{"compound": "SrLaN2", "space_group": "C2/m", "system": "neutral N vacancy", "method": "r2SCAN", "change in net spin moment caused by a single vacancy [μB]": 1.02}
{"compound": "Ni5ZrO10B2", "space_group": "Pnma, #62", "system": "neutral Ni vacancy", "method": "r2SCAN+U", "change in net spin moment caused by a single vacancy [μB]": 4}
{"compound": "SnNiLa2O6", "space_group": "P2_1/c, #14", "system": "neutral O vacancy", "method": "r2SCAN", "change in net spin moment caused by a single vacancy [μB]": 0.00}
{"compound": "Ca3BiMn4O12", "space_group": "Pm", "system": "neutral O vacancy", "method": "r2SCAN", "change in net spin moment caused by a single vacancy [μB]": 2}
{"compound": "Zn2IrLi", "space_group": "Fm-3m, #225", "system": "neutral Li vacancy", "method": "r2SCAN", "change in net spin moment caused by a single vacancy [μB]": 0.00}
{"compound": "Ga4Zr8CN3", "space_group": "P-3m1, #164", "system": "neutral N vacancy", "method": "r2SCAN", "change in net spin moment caused by a single vacancy [μB]": 0.00}
{"compound": "wurtzite CdSe", "space_group": "P6_3mc, #186", "system": "neutral Cd vacancy", "method": "r2SCAN+rVV10", "change in net spin moment caused by a single vacancy [μB]": 0.00}
{"compound": "Pd3Fe", "space_group": "I4/mmm, #139", "system": "neutral Fe vacancy", "method": "r2SCAN", "change in net spin moment caused by a single vacancy [μB]": -3.13}
{"compound": "Ti5Mn3Li4O16", "space_group": "Pm, #6", "system": "neutral O vacancy", "method": "r2SCAN+U", "change in net spin moment caused by a single vacancy [μB]": -2}
{"compound": "ZnBe2Te3", "space_group": "Cc", "system": "neutral Te vacancy", "method": "r2SCAN+rVV10", "change in net spin moment caused by a single vacancy [μB]": 0.00}
{"compound": "MgAg2SiO4", "space_group": "Pc, #7", "system": "neutral O vacancy", "method": "HSE06", "change in net spin moment caused by a single vacancy [μB]": 0.00}
{"compound": "Cd4Au2K", "space_group": "I4/mmm, #139", "system": "neutral Cd vacancy", "method": "r2SCAN", "change in net spin moment caused by a single vacancy [μB]": 0.00}